Q: What does r2SCAN on HSE06 geometries give for the (B_Si + In_Si) complex in Si (charge -1, spin 1/2, about C3v symmetry, nucleus: Si with 4 Si at 2.35 to 2.36 Å, 6.25 Å from the atom with the most spin, mean of 3 alike) (remark: the isotropic part lacks core polarization)?
A: The isotropic ²⁹Si hyperfine coupling a is -7.06 MHz and the axial ²⁹Si hyperfine coupling b (A∥ = a + 2b) is -2.90 MHz.